First-principles data

RPBE on r²SCAN geometries run on substitutional silver on an titanium site in a-Ti₄₂Si₈N₅₀, mean over sites (remark: not checked against measurements; a learned potential made the glass; other atoms move most in some hops; only 2 sites gave a value; sites were chosen for an easy hop of the host's atom) finished: vacancy-hop activation energy relative to Ti self-diffusion (migration barrier difference minus binding energy) = -0.44 eV